Calculated properties

[PBEsol] hexagonal HfN (P63/mmc), in the unit cell of NbN: mean nearest-neighbour distance = 2.189 Å, ⟨d_NN⟩ (Hf site, 6-fold coordination) = 2.189 Å
[PBEsol] Ru4GeSi (P-6m2), on the lattice of Ni4GeSi: mean nearest-neighbour distance = 2.329 Å, Ru-site bond distance averaged over the first neighbor shell = 2.529 Å
[PBEsol] TiS2, isolated sheet: mean nearest-neighbour distance = 2.402 Å, height difference Δz between the highest and lowest atoms = 2.857 Å, lattice constant a = 3.345 Å, ⟨d_NN⟩ (Ti site, 6-fold coordination) = 2.402 Å
[PBE] cubic ZnFe5O8 (F-43m), +2.4% uniaxial deformation along [110], cell otherwise fixed: mean nearest-neighbour distance = 1.977 Å, min. Zn–1NN distance = 1.984 Å, maximum first-shell Zn–neighbour separation r_max = 1.990 Å
[PBEsol] trigonal Ga2BAl3N6 (P31m), +2% biaxial (0001) strain at constant perpendicular cell length: mean nearest-neighbour distance = 1.793 Å, min. Ga–1NN distance = 1.961 Å, maximum first-shell Ga–neighbour separation r_max = 2.012 Å
[PBE] CoNiCu (P3m1), -2.4% uniaxial strain along [11-20], other dimensions held: mean nearest-neighbour distance = 2.443 Å, min. Co–1NN distance = 2.443 Å, maximum first-shell Co–neighbour separation r_max = 2.562 Å
[LDA] ScCu2InO4 (C2/m), -3% biaxial strain in the (001) plane, other dimensions held: mean nearest-neighbour distance = 1.841 Å, min. In–1NN distance = 2.103 Å, maximum first-shell In–neighbour separation r_max = 2.142 Å
[PBE] monoclinic In2GaBP4 (Pm), [010]–[001] shear strain: +3%: mean nearest-neighbour distance = 2.228 Å, min. Ga–1NN distance = 2.353 Å, maximum first-shell Ga–neighbour separation r_max = 2.564 Å